LiAtO3 (space group P63, hexagonal)
functional: r²SCAN
average partial charge on lithium by Bader partitioning: 0.90 e
average partial charge on astatine by Bader partitioning: 2.75 e
average partial charge on oxygen by Bader partitioning: -1.22 e

CaPd4As3 (space group P4/mmm, tetragonal)
functional: r²SCAN
average partial charge on calcium by Bader partitioning: 1.45 e
average partial charge on palladium by Bader partitioning: -0.19 e
average partial charge on arsenic by Bader partitioning: -0.23 e

Ca2HfPt4Si3 (space group P-4m2, tetragonal)
functional: r²SCAN
average partial charge on calcium by Bader partitioning: 1.43 e
average partial charge on hafnium by Bader partitioning: 1.67 e
average partial charge on platinum by Bader partitioning: -1.57 e
average partial charge on silicon by Bader partitioning: 0.57 e

ordered TlBr0.25Cl0.75 (space group Pmmm, orthorhombic)
functional: r²SCAN+rVV10
average partial charge on thallium by Bader partitioning: 0.71 e
average partial charge on bromine by Bader partitioning: -0.66 e
average partial charge on chlorine by Bader partitioning: -0.73 e

SrCa2LaCo (space group P4/mmm)
functional: r²SCAN
average partial charge on strontium by Bader partitioning: 0.72 e
average partial charge on calcium by Bader partitioning: 1.05 e
average partial charge on lanthanum by Bader partitioning: 0.40 e
average partial charge on cobalt by Bader partitioning: -2.94 e

ZnPo (space group F-43m)
functional: r²SCAN+rVV10
average partial charge on zinc by Bader partitioning: 0.47 e
average partial charge on polonium by Bader partitioning: -0.47 e

ordered W0.875Mo0.125 (space group Im-3m, cubic)
functional: r²SCAN
average partial charge on tungsten by Bader partitioning: -0.02 e
average partial charge on molybdenum by Bader partitioning: 0.17 e

RbSi (space group I41/acd, tetragonal)
functional: r²SCAN
average partial charge on rubidium by Bader partitioning: 0.73 e
average partial charge on silicon by Bader partitioning: -0.73 e

Cs4U3NpS12 (space group Im-3m, cubic)
functional: r²SCAN+rVV10
average partial charge on cesium by Bader partitioning: 0.81 e
average partial charge on uranium by Bader partitioning: 2.18 e
average partial charge on neptunium by Bader partitioning: 2.04 e
average partial charge on sulfur by Bader partitioning: -0.99 e

BiSn4Te2Se (space group P2/m, monoclinic)
functional: r²SCAN+rVV10
average partial charge on bismuth by Bader partitioning: -0.37 e
average partial charge on tin by Bader partitioning: 0.63 e
average partial charge on tellurium by Bader partitioning: -0.63 e
average partial charge on selenium by Bader partitioning: -0.88 e

YPd12Bi3 (space group P4/mmm, tetragonal)
functional: r²SCAN
average partial charge on yttrium by Bader partitioning: 1.75 e
average partial charge on palladium by Bader partitioning: -0.31 e
average partial charge on bismuth by Bader partitioning: 0.66 e

YIr3Si2 (space group Imma, orthorhombic)
functional: r²SCAN
average partial charge on yttrium by Bader partitioning: 1.86 e
average partial charge on iridium by Bader partitioning: -1.39 e
average partial charge on silicon by Bader partitioning: 1.15 e

2H-VSe2 (space group P63/mmc, hexagonal)
functional: r²SCAN+rVV10
average partial charge on vanadium by Bader partitioning: 1.36 e
average partial charge on selenium by Bader partitioning: -0.68 e

Ba3Si4P6 (space group P21/m, monoclinic)
functional: r²SCAN
average partial charge on barium by Bader partitioning: 1.40 e
average partial charge on silicon by Bader partitioning: 1.50 e
average partial charge on phosphorus by Bader partitioning: -1.70 e

Sc3Ir2Ag (space group P4/mmm, tetragonal)
functional: r²SCAN
average partial charge on scandium by Bader partitioning: 1.60 e
average partial charge on iridium by Bader partitioning: -1.84 e
average partial charge on silver by Bader partitioning: -1.13 e

LaMg4Ag (space group P-62m)
functional: r²SCAN
average partial charge on lanthanum by Bader partitioning: 1.07 e
average partial charge on magnesium by Bader partitioning: 0.47 e
average partial charge on silver by Bader partitioning: -2.95 e

Ba6Cu2N (space group P21/c, monoclinic)
functional: r²SCAN
average partial charge on barium by Bader partitioning: 0.86 e
average partial charge on copper by Bader partitioning: -1.66 e
average partial charge on nitrogen by Bader partitioning: -1.87 e

Tl2SiS3 (space group C2/m, monoclinic)
functional: r²SCAN+rVV10
average partial charge on thallium by Bader partitioning: 0.64 e
average partial charge on silicon by Bader partitioning: 2.68 e
average partial charge on sulfur by Bader partitioning: -1.32 e

BaAl4 (space group I4/mmm)
functional: r²SCAN
average partial charge on barium by Bader partitioning: 1.15 e
average partial charge on aluminum by Bader partitioning: -0.29 e

TiIr2Zn (space group Fm-3m, cubic)
functional: r²SCAN
average partial charge on titanium by Bader partitioning: 1.62 e
average partial charge on iridium by Bader partitioning: -1.07 e
average partial charge on zinc by Bader partitioning: 0.52 e

SrAg2Zn2 (space group I4/mmm, tetragonal)
functional: r²SCAN
average partial charge on strontium by Bader partitioning: 1.42 e
average partial charge on silver by Bader partitioning: -0.58 e
average partial charge on zinc by Bader partitioning: -0.13 e

RuIr2Sn7 (space group Fmm2, orthorhombic)
functional: r²SCAN
average partial charge on ruthenium by Bader partitioning: -0.81 e
average partial charge on iridium by Bader partitioning: -1.29 e
average partial charge on tin by Bader partitioning: 0.49 e

C10H22MnN4O16P4 (space group P-1)
functional: r²SCAN+U+rVV10
average partial charge on nitrogen by Bader partitioning: -1.35 e
average partial charge on hydrogen by Bader partitioning: 0.41 e
average partial charge on manganese by Bader partitioning: 1.63 e
average partial charge on carbon by Bader partitioning: 0.34 e
average partial charge on phosphorus by Bader partitioning: 3.61 e
average partial charge on oxygen by Bader partitioning: -1.44 e

NaBa4Bi3O12 (space group Im-3m, cubic)
functional: r²SCAN
average partial charge on sodium by Bader partitioning: 0.88 e
average partial charge on barium by Bader partitioning: 1.62 e
average partial charge on bismuth by Bader partitioning: 2.58 e
average partial charge on oxygen by Bader partitioning: -1.26 e